Crystal  Symmetry  System  Functional  Remark  top zone-centre optical mode [cm^-1]
orthorhombic V₂Ni₂PtPd  Pmm2  -1% (100) biaxial strain  CHGNet 0.3.0 (machine-learned potential)  without LO-TO splitting  214
half-Heusler TiCoAs  F4̄3m  -  DFT-LDA  without LO-TO splitting  301
rhombohedral BaAgCuZn  R3m  -  DFT (PBEsol)  without LO-TO splitting  184
Hg2InAlI4  P1  +2.25% biaxial strain in the (001) plane  DFT (PBEsol)  without LO-TO splitting  330